K2LiLaBr6 (P21/c) was studied in r2SCAN with spin–orbit coupling, where its r2SCAN gap with the coupling equals 4.34 eV.